According to LDA, rhombohedral nickel monogermanide (space group R-3m, #166) has an average DOS within approximately ±0.2 eV of the Fermi level of 0.641 states/eV per atom and an average v_F of 4.322 10⁵ m/s.
According to PBEsol, the (010) surface of TaW2 (space group Fmmm) (11.5 Å film) has an average DOS within approximately ±0.2 eV of the Fermi level of 0.673 states/eV per atom.
At the r2SCAN level, a (10-10)-oriented film of Mo2Nb (about 12 Å thick ({211} on the underlying cubic axes)) shows an average DOS within approximately ±0.2 eV of the Fermi level of 0.665 states/eV per atom.
At the PBEsol level, a (1 0 0) slab of orthorhombic CNNb2 (space group Imm2, #44) (8.9 Å film) shows an average DOS within approximately ±0.2 eV of the Fermi level of 0.631 states/eV per atom.
According to PBE, the (010) surface of W2Ag (space group Fmmm) (4.4 Å film) has an average DOS within approximately ±0.2 eV of the Fermi level of 0.736 states/eV per atom.
According to r2SCAN, orthorhombic As2CrV (space group Pmc21, #26) has an average DOS within approximately ±0.2 eV of the Fermi level of 0.750 states/eV per atom.
According to PBE, a (10-11) slab of anti-CdI2-type dititanium monoxide (11.4 Å film) has an average DOS within approximately ±0.2 eV of the Fermi level of 0.589 states/eV per atom.
At the LDA level, a (101)-oriented film of FeNi (about 10 Å thick, with Pt for the outermost Fe) shows an average DOS within approximately ±0.2 eV of the Fermi level of 0.944 states/eV per atom, a DOS spin polarization near E_F of -35.61 % and a maximum atom-resolved spin moment of 2.615 Bohr magnetons.
At the optB88-vdW level, a sheet of HfSeTe (space group P3m1) (3 layers) shows an average DOS within approximately ±0.2 eV of the Fermi level of 0.164 states/eV per atom.
At the r2SCAN level, a (1 0 0) slab of orthorhombic Si2TiZr (space group Pmn21, #31) (5.6 Å film) shows an average DOS within approximately ±0.2 eV of the Fermi level of 0.457 states/eV per atom.
At the PBE level, the (100) surface of InBi (space group P4/nmm) (7.4 Å film) (remark: doubtful) shows an average DOS within approximately ±0.2 eV of the Fermi level of 0.599 states/eV per atom.
At the r2SCAN level, a (1 1 0) slab of tetragonal NbRu2Ti (space group P4/mmm, #123) (4.3 Å film) (remark: doubtful) shows an average DOS within approximately ±0.2 eV of the Fermi level of 0.749 states/eV per atom.
At the LDA level, the (001) surface of Ni3In2Bi2 (space group C2/m) (15.4 Å film) shows an average DOS within approximately ±0.2 eV of the Fermi level of 0.503 states/eV per atom.
At the PBEsol level, a (0 1 0) slab of cubic palladium diselenide (9.4 Å film) shows an average DOS within approximately ±0.2 eV of the Fermi level of 0.414 states/eV per atom.
At the PBE level, a (11-20) slab of trigonal GeNi2Ru2Si (space group P3m1, #156) (8.2 Å film) shows an average DOS within approximately ±0.2 eV of the Fermi level of 0.903 states/eV per atom.
According to MS2, a (100)-oriented film of HfSi2Ti (about 7 Å thick (on the ordered crystal's own axes)) has an average DOS within approximately ±0.2 eV of the Fermi level of 0.535 states/eV per atom.
According to AM05, HfTiSi4 (space group F222) has an average DOS within approximately ±0.2 eV of the Fermi level of 0.335 states/eV per atom.
According to PBE, a (10-10)-oriented film of vanadium monophosphide (about 8 Å thick, with Se for the outermost P) has an average DOS within approximately ±0.2 eV of the Fermi level of 0.989 states/eV per atom, a DOS spin polarization near E_F of 13.54 % and a maximum atom-resolved spin moment of 0.972 Bohr magnetons.
According to PBEsol, a (0 1 0) slab of orthorhombic CHfN2Ti2 (space group Imm2, #44) (8.7 Å film) has an average DOS within approximately ±0.2 eV of the Fermi level of 0.281 states/eV per atom.
According to PBEsol, the (110) surface of TaNb (space group Pm-3m) (13.9 Å film) has an average DOS within approximately ±0.2 eV of the Fermi level of 1.310 states/eV per atom.
At the PBE level, a (11-20) slab of rhombohedral CoNiPt2Si2 (space group R3m, #160) (5.8 Å film) shows an average DOS within approximately ±0.2 eV of the Fermi level of 0.830 states/eV per atom.
According to PBEsol, a (1 0 0) slab of B31 nickel monosilicide (7.6 Å film) (remark: doubtful: the average over energy may be far from the value at the Fermi level itself, and can even change the other way) has an average DOS within approximately ±0.2 eV of the Fermi level of 0.565 states/eV per atom.
At the r2SCAN level, a (1 1 0) slab of CaF2-type nickel disilicide (9.5 Å film) shows an average DOS within approximately ±0.2 eV of the Fermi level of 0.287 states/eV per atom.
According to PBEsol, the (010) surface of HfMoSi (space group Pnma) (6.9 Å film) has an average DOS within approximately ±0.2 eV of the Fermi level of 0.587 states/eV per atom.